According to r2SCAN+rVV10, a-SnO2-Ga2O3 (molar ratio 67.5:32.5) (remark: a learned potential made the glass) has a harmonic cV at 500 K of 0.496 J g⁻¹ K⁻¹ and a harmonic cV at 600 K of 0.514 J g⁻¹ K⁻¹.

According to r2SCAN+rVV10, a-Se71Ag22In7 (remark: a learned potential made the glass; this method failed its lab check; its conductivities tend to be low) has a vibrational thermal conductivity at 100 K in the Allen–Feldman model of 0.165 W m⁻¹ K⁻¹, a vibrational thermal conductivity at 150 K in the Allen–Feldman model of 0.173 W m⁻¹ K⁻¹, a vibrational thermal conductivity at 200 K in the Allen–Feldman model of 0.177 W m⁻¹ K⁻¹, a vibrational thermal conductivity at 250 K in the Allen–Feldman model of 0.178 W m⁻¹ K⁻¹, a vibrational thermal conductivity at 400 K in the Allen–Feldman model of 0.180 W m⁻¹ K⁻¹ and a vibrational thermal conductivity at 500 K in the Allen–Feldman model of 0.180 W m⁻¹ K⁻¹.